Calculated properties

zincblende boron nitride, O(N)–S(N) complex, charge +1, spin 1/2, about Cs symmetry, nucleus: N with 4 B at 1.55 to 1.57 Å, 3.68 Å from the atom with the most spin, mean of 2 alike by PBEsol on HSE06 geometries (remark: this charge is never the stable one) → a_iso(¹⁴N) 11.3 MHz, dipolar hyperfine coupling T of ¹⁴N (A∥ = A_iso + 2T) 0.32 MHz, CQ(¹⁴N) -0.14 MHz, integrated spin magnetization in the atom's Voronoi volume 0.008 electrons
wurtzite aluminum nitride, Be(Al)–Ge(Al) complex, charge +1, spin 1/2, about C1 symmetry, nucleus: N with 4 Al at 1.89 to 1.90 Å, 2.88 Å from the atom with the most spin by DD-PBE0 on HSE06 geometries → a_iso(¹⁴N) 3.56 MHz, dipolar hyperfine coupling T of ¹⁴N (A∥ = A_iso + 2T) 2.53 MHz, CQ(¹⁴N) 0.21 MHz, integrated spin magnetization in the atom's Voronoi volume 0.044 electrons
alpha-gallium nitride, Fe(Ga)–Be(i) complex, charge +2, spin 5/2, about Cs symmetry, nucleus: N with 1 Fe at 1.95 Å and 3 Ga at 1.95 to 1.96 Å, 1.95 Å from the atom with the most spin, mean of 2 alike by PBEsol on HSE06 geometries → a_iso(¹⁴N) 4.10 MHz, dipolar hyperfine coupling T of ¹⁴N (A∥ = A_iso + 2T) 0.98 MHz, CQ(¹⁴N) -0.58 MHz, integrated spin magnetization in the atom's Voronoi volume 0.219 electrons
disilicon dinitride oxide (Si2N2O) (space group #36), point defect Co(Si), charge 0, spin 5/2, about C1 symmetry, nucleus: N with 2 Si at 1.70 to 1.71 Å and 1 Co at 1.83 Å, 1.83 Å from the atom with the most spin by PBEsol on HSE06 geometries → a_iso(¹⁴N) 7.58 MHz, dipolar hyperfine coupling T of ¹⁴N (A∥ = A_iso + 2T) -1.82 MHz, CQ(¹⁴N) -0.58 MHz, integrated spin magnetization in the atom's Voronoi volume 0.397 electrons